Simulation summary

When Sr4Ti4O11 (space group Amm2, no. 38) is calculated with DFT-r2SCAN, the mean atomic volume is 13 Å3/atom.